Simulation summary

crystal  space group  system  theory  remark  result
Hf₃Si₃N₈  No. 5  neutral N vacancy defect (Vac_N) (site 3 of 4), 28-atom host supercell, chemical potentials taken from the elemental phases  SevenNet-l3i5 (machine-learned potential)  -  defect formation energy 3.74 eV
Zr3In  P63/mmc  (10-10) surface, 10.8 Å film  r2SCAN meta-GGA  -  surface energy σ 1.76 J/m^2
two-layer pseudowollastonite (CaSiO₃)  No. 15  Ag substitutional on Ca (Ag_Ca) (site 2 of 2), site fraction 1/6  DFT (PBEsol)  -  total spin moment ms of the cell 1 μB; largest local spin magnetic moment μ_spin 0.471 μB
NbV₂  No. 227  -  HSE06 hybrid DFT  -  density of states within about 0.4 eV of the Fermi energy 1.062 states/eV per atom
Zr₂PdH₂  No. 139  (100)-oriented surface, d_slab = 4.7 Å  PBEsol+DMFT  -  maximum long-time d-shell magnetic moment in the paramagnetic phase 0.009 μB; largest instantaneous d-electron local moment 0.808 μB; m*/m_band 1.006
Sn₂Se₃  No. 167  (101̄1)-oriented surface, d_slab = 8.7 Å  r2SCAN meta-GGA  -  density of states within about 0.2 eV of the Fermi energy 0.444 states/eV per atom
FeIr₂Ni  No. 119  (100)-oriented surface, d_slab = 5.5 Å  DFT (PBEsol)  -  vacuum work function 5.19 eV
TiFe2Al5  I4/mmm  (100) surface, 3.9 Å film  r2SCAN meta-GGA  -  surface energy σ 1.81 J/m^2
LaBS₃  No. 11  -  SevenNet-0 (machine-learned potential)  -  lowest zone-center optical phonon frequency (negative if imaginary) 54.78 1/cm
CsVSe₂  No. 15  (001)-oriented surface, d_slab = 8.0 Å  HSE06 hybrid DFT  doubtful: it includes the strain energy of another functional's geometry  surface energy σ 0.40 J/m^2
Pd₂AuAg₂In₂  No. 12  (100)-oriented surface, d_slab = 13.7 Å  optPBE-vdW  doubtful: it includes the strain energy of another functional's geometry  surface energy σ 0.89 J/m^2
Ba₂LuSbO₆  No. 225  neutral interstitial He (Heᵢ), 40-atom host supercell, chemical potentials taken from the elemental phases  SCAN+rVV10  doubtful: it includes the strain energy of another functional's geometry  defect formation energy 1.56 eV